r2SCAN gives polar orthorhombic (Pca21) ZrO₂ with Ba on 3.12% of the cation sites and compensating vacancies on 1.56% of the O sites (clamped to the polar phase's (001) plane at +3% biaxial strain, in its own lowest orientation, one quasi-random Zr31BaO63 cell) (remark: not checked against measurements) a calculated energy gap (counting any defect levels) of 4.26 eV.

LDA gives wurtzite Al₀.₇₅Sc₀.₂₅N with 8.33% La on the cation sublattice ((0001) film at +2% biaxial strain, one quasi-random Al32Sc12La4N48 cell) (remark: the same calculation in HSE06 missed its lab check) a calculated energy gap (counting any defect levels) of 2.38 eV.

LDA gives monoclinic (P21/c) ZrO2 with Sr on 6.25% of the cation sites and compensating vacancies on 3.12% of the O sites (clamped to the polar phase's (111) plane at +2% biaxial strain, in its own lowest orientation, one quasi-random Zr30Sr2O62 cell) (remark: not checked against measurements) a calculated energy gap (counting any defect levels) of 3.29 eV.

LDA predicts that polar orthorhombic (Pca21) Hf₀.₅Zr₀.₅O₂ with Gd on 6.25% of the cation sites and compensating vacancies on 1.56% of the O sites (clamped to the polar phase's (111) plane at +3% biaxial strain, in its own lowest orientation, one quasi-random Hf15Zr15Gd2O63 cell) (remark: not checked against measurements; 4f levels left out) has a calculated energy gap (counting any defect levels) of 3.42 eV.

PBEsol predicts that zinc-substituted zincblende AlN with a cation-site dopant fraction of 18.8% balanced by vacancies at 6.25% of the nitrogen positions (stress-free, one quasi-random Al39Zn9N45 cell) (remark: the same calculation in HSE06 missed its lab check) has a calculated energy gap (counting any defect levels) of 1.14 eV.

HSE06 on r²SCAN+rVV10 geometries predicts that polar orthorhombic (Pca21) ZrO₂ with Ni on 3.12% of the cation sites and compensating vacancies on 1.56% of the O sites (stress-free, one quasi-random Zr31NiO63 cell, uniform polarization reversal with the polar and spacer layers swapping roles) has a calculated energy gap (at the transition state) of 4.72 eV.

HSE06 on r²SCAN+rVV10 geometries predicts that wurtzite Zn₀.₆₇Mg₀.₃₃O doped with Ge (2.08% of cation sites), charge-compensated by cation vacancies (2.08% of cation sites) (stress-free, one quasi-random Zn30Mg16GeO48 cell, uniform polarization reversal through the layered hexagonal structure) has a calculated energy gap (at the transition state) of 3.09 eV.

LDA predicts that rock salt Zn0.67Mg0.33O with Ti on 2.08% of the cation sites and compensating vacancies on 2.08% of the cation sites (stress-free, one quasi-random Zn30Mg16TiO48 cell) (remark: the same calculation in HSE06 missed its lab check) has a calculated energy gap (counting any defect levels) of 1.87 eV.